Simulation summary

Task: estimate the RPBE//rev-vdW-DF2 result for the reaction CH3CH(CH3)OH* → CH3CH(CH2)OH* + H* on Mo(110) precovered with 2.9 (CH3)3CN per nm² (1.75 nm² cell) (remark: the reactant is unbound in this method, so this means little).
Answer: reaction barrier measured from the adsorbed reactant 1.12 eV